Calculated properties

Al₄GaB₅P₈As₂ [Cm] | r2SCAN | Al₂Ga₃P₄As–Al₂B₃P₄As mixing energy (R3m endmembers as reference): 52.56 meV/atom